Calculated properties

With PBEsol (partly with r2SCAN force constants) + T-matrix and Boltzmann transport, we obtain for a substitutional tantalum dopant in diamond-cubic germanium (space group Fd-3m) (defect density 1e20 cm-3, -1 charge state, 2 unpaired spins, electron-phonon scattering not included) (remark: the same calculation in r2SCAN missed its lab check on dopants that give free carriers; leaves out scattering by the defect's spin or reorientation; from a small supercell, whose images affect the defect strongly; the host's gap nearly or wholly closes in this functional; sensitive to a small gap between the defect's levels) a mean phonon-defect scattering rate from the mass change alone (0.5 THz) of 0.034 ns⁻¹, a mean phonon-defect scattering rate from the mass change alone (1 THz) of 0.86 ns⁻¹, a mean phonon-defect scattering rate from the mass change alone (1.5 THz) of 21 ns⁻¹, a mean phonon-defect scattering rate from the mass change alone (2 THz) of 39 ns⁻¹, a mean phonon-defect scattering rate from the mass change alone (3 THz) of 19 ns⁻¹ and a mean phonon-defect scattering rate from the mass change alone (4 THz) of 13 ns⁻¹. Calculations on gaseous MoO(OMe)2 (name: dimethoxooxomolybdenum) with ωB97M-V//ωB97X-D3(BJ) yield a Mo 4d share of the extra electron's orbital in the relaxed anion of 64 %, a Mo 5s share of the extra electron's orbital in the relaxed anion of 30 %, a O 2p share of the extra electron's orbital in the relaxed anion of 4 % and a root-mean-square radius of the extra electron's orbital in the relaxed anion of 1.7 Å. Calculations on the gas-phase reaction GaCl2(NSi2H6) → GaCl2 + NSi2H6 (NSi2H6: disilylamido) with r2SCAN-D4//PBE0-D3(BJ) (remark: not checked against measurements) yield a bond dissociation enthalpy at 298 K of 354.0 kJ/mol. With B2GP-PLYP-D3(BJ)//ωB97X-D3(BJ), we obtain for the gas-phase ion-pair formation e⁻ + SnCl(NH2) → Sn(NH2)⁺ + Cl⁻ + e⁻ (remark: not checked against measurements) a thermochemical threshold energy at 0 K of 7.14 eV. Calculations on MoO((CH3)3CN)* decomposition to MoO* and (CH3)3CN* over Mo(321) with rev-vdW-DF2 (remark: this method missed its lab check) yield an activation barrier from the adsorbed reactant of 0.79 eV. With r2SCAN+rVV10, we obtain for the etch step (*CH2)(*O)2SiF + HCl(g) → (*O)2SiClF + *CH3 (HCl breaking the Si-C back bond; CH2 in place of one of the site's O neighbours) on hydroxylated α-cristobalite SiO2(101) with 4.9 single silanols per nm² (cell area 1.63 nm²) (remark: this method missed its lab check on barriers) an activation barrier (from the adsorbed state) of 2.33 eV, a transition-state energy (relative to the separated reactants) of 1.85 eV and a reverse barrier of 1.67 eV. Calculations on the gas-phase dissociation MnCpF⁻ → MnCp + F⁻ with ωB97M-V//ωB97X-D3(BJ) (remark: not checked against measurements; a ground state's spin is unsure; the ion may have a lower form) yield a dissociation energy at 0 K of 2.38 eV. With r²SCAN, we obtain for interstitial Li in Ta2N (space group P-31m) a Bader charge of Li of 0.73 e, a magnetic moment of Li of 0.0 μB, a relaxation volume of 6.5 Å³, a shortest Li-N distance of 2.18 Å and a shortest Li-Ta distance of 2.23 Å. Calculations on gaseous SnF4(PH3) with PBE0-D3(BJ) yield a shortest Sn-F distance (centre to ligand) of 1.892 Å, a longest Sn-F distance (centre to ligand) of 1.909 Å, a Sn-P distance (centre to ligand) of 2.710 Å, an intrinsic atomic orbital charge on the central Sn of 2.06 e and a Bader charge on the central Sn of 2.64 e. With r²SCAN, we obtain for an O atom (bonded to 1 Ga and 2 Zn; 3.35 Å from the defect) at an O vacancy (charge 0; the missing O was bonded to 3 In and 1 Zn; nearest metals Zn at 1.7 Å, In at 1.8 Å, In at 2.2 Å, In at 2.6 Å and Zn at 3.5 Å) in amorphous 2:1:1 indium-gallium-zinc oxide (remark: such values missed their lab check; a learned potential made the glass; the sign means little, as η is near 1) a quadrupole coupling C_Q of ¹⁷O of 3.78 MHz and a field-gradient asymmetry η of 1. Calculations on 1T-nickel ditelluride (space group P-3m1) (relaxed using the r2SCAN functional) with PBEsol + Boltzmann transport with a constant mean free path (remark: the same calculation in r2SCAN missed its lab check; without dispersion, so weakly bound layers or chains may lie too far apart; a component's sign depends on the scattering that is assumed) yield an ordinary weak-field Hall coefficient at 295 K (negative if electron-like) (field along a) of -1.72 ×10⁻¹⁰ m³/C, an ordinary weak-field Hall coefficient at 295 K (negative if electron-like) (field along c) of -1.00 ×10⁻¹⁰ m³/C and an ordinary weak-field Hall coefficient at 295 K (negative if electron-like) (averaged over directions) of -1.48 ×10⁻¹⁰ m³/C. With LAK on r2SCAN geometries, we obtain for an In atom (bonded to 5 O; to 4 O without the defect; 3.20 Å from the defect) at interstitial H (charge -1; as a hydroxyl; nearest metals Zn at 2.6 Å, In at 2.7 Å, Ga at 2.7 Å, Zn at 2.8 Å and Ga at 2.9 Å) in low-density amorphous InGaZnO4 (4.75 g/cm³) (remark: such values missed their lab check, which had only other elements; a learned potential made the glass; metals trap two of the electrons, and in HSE06 such forms are almost never as stable as charge +1; includes a lasting rearrangement of the glass) a quadrupole coupling C_Q of ¹¹⁵In of -148 MHz.